{"compound": "FeNiSi", "space_group": "Pnma", "method": "r²SCAN", "ΔHf [eV/atom]": -0.35}
{"compound": "HgPd2PtO6", "space_group": "Cmmm, #65", "method": "r²SCAN", "ΔHf [eV/atom]": -0.56}
{"compound": "Ba2Rh2Ga3", "space_group": "P21/c, #14", "method": "r²SCAN", "ΔHf [eV/atom]": -0.62}
{"compound": "Ag2SbSiTe4", "space_group": "Fmm2, #42", "method": "r2SCAN+rVV10", "ΔHf [eV/atom]": 0.03}
{"compound": "ScPdPtAu", "space_group": "I-4m2, #119", "method": "r²SCAN", "ΔHf [eV/atom]": -0.89}
{"compound": "Cs2SrV3F12", "space_group": "C2/m, #12", "method": "r2SCAN+U", "ΔHf [eV/atom]": -3.37}
{"compound": "SrCoRuAs2", "space_group": "I-4m2, #119", "method": "r²SCAN", "ΔHf [eV/atom]": -0.67}
{"compound": "KBiGeTe3", "space_group": "P3m1, #156", "method": "r2SCAN+rVV10", "ΔHf [eV/atom]": -0.47}